DFT results

Compound, Case, Functional, Remark, Change in the mean O 1s − In 3d binding energy difference relative to crystalline In2O3 [eV], Change in the site-averaged binding-energy spacing ΔEB(O 1s − Ga 2p) on going from crystalline β-Ga2O3 to the sample [eV]
amorphous In-Ga mixed oxide with a molar In-to-Ga ratio of 1:1, "quenched, defect-free, sample ID 7", r2SCAN ΔSCF, such values missed their lab check; a learned potential made the glass, 0.12, -0.34